Calculated properties

r2SCAN run on RbAg3S2 (No. 115), at 0.5 GPa finished: cell parameter a = 4.664 Å, unit-cell edge length c = 6.464 Å, D_calc = 5.590 g/cc, average nearest-neighbor distance = 2.793 Å, average nearest-neighbor distance at the 4-coordinate Ag site = 2.793 Å
PBEsol run on InCuGeS4 (No. 82), on the lattice of CuInSiS4 (remark: doubtful) finished: low-frequency dielectric constant = 11
PBEsol run on Cd3BeS4 (No. 215), +0.5% biaxial strain in the (001) plane finished: frequency of the lowest Γ-point optical mode (negative values denote imaginary frequencies) = 54.54 cm-1, average electronic part of the relative permittivity = 6.143, static refractive index n(0) averaged over directions = 2.478, signed birefringence (n_ε − n_ω) = -0.008
HSE06 run on GaZnMg4 (No. 123) finished: formation enthalpy = 0.0 eV per atom
PBEsol run on Cu2Zn3 (R-3m) finished: average DOS within approximately ±0.2 eV of the Fermi level = 0.206 states/eV per atom
optB88-vdW run on Y2AsO2 (No. 139) finished: cell volume per atom = 18 Å³ per atom
r2SCAN run on wurtzite CdTe, +2% biaxial strain in the (11-20) plane finished: E_strain = 5.454 meV per atom, avg. in-plane stress (+ = tension) = 1.247 GPa
PET-OMAD-S (machine-learned potential) run on Sc4TeSe5 (No. 5) finished: formation enthalpy = -1.6 eV per atom
HSE12s run on TaN2F4 (No. 2) finished: calculated E_g = 0.0 eV
EAM (force field) run on NiCuAg8 (No. 65), -3% biaxial strain in the (001) plane finished: cell volume per atom = 16 Å³ per atom
WC run on GaTi2N (No. 194) (remark: doubtful: it includes the strain energy of another functional's geometry) finished: formation enthalpy = -1.4 eV per atom
r2SCAN+D3(BJ) run on In3GaTeS3 (Pm) finished: low-frequency dielectric constant = 19
vdW-DF run on RhTiBaP2 (No. 22) finished: cell volume per atom = 22 Å³ per atom
LDA run on IrMn3Sc2 (No. 166) (remark: doubtful: it includes the strain energy of another functional's geometry) finished: formation enthalpy = -0.4 eV per atom
BLYP run on Ca4SbCl5 (No. 71) finished: formation enthalpy = -2.2 eV per atom
r2SCAN run on AgNi7 (No. 225) finished: average DOS within approximately ±0.2 eV of the Fermi level = 1.175 states/eV per atom, spin polarisation of the electronic states near the Fermi level = -78.70 %, highest spin magnetic moment among all atomic sites = 0.823 μ_B
MS-B86bl run on Zn2NiCoZr2Sc2 (No. 107) (remark: doubtful: the average over energy may be far from the value at the Fermi level itself, and can even change the other way) finished: average DOS within approximately ±0.2 eV of the Fermi level = 0.784 states/eV per atom
HSE12 run on Ru2FeV5 (No. 65) finished: cell volume per atom = 13 Å³ per atom
HSE06 run on Ga2In5N7 (No. 119) finished: formation enthalpy = -0.1 eV per atom
PBEsol run on Mn3Nb2Si (No. 166) finished: total magnetic moment per atom = 0.4 μ_B/atom
rMS-RPBEl run on Ta4ZrNbC2N4 (Cm) finished: average DOS within approximately ±0.4 eV of the Fermi level = 0.336 states/eV per atom
r2SCAN run on La3Ge (Pm-3m) finished: cell volume per atom = 29 Å³ per atom
PET-MAD-S 1.6 (machine-learned potential) run on AuSrSi (No. 119) (remark: without LO-TO splitting) finished: highest-frequency Γ mode without LO–TO splitting = 328 cm-1
LDA run on Pt3CoFe2 (No. 10) finished: total magnetic moment per atom = 1.4 μ_B/atom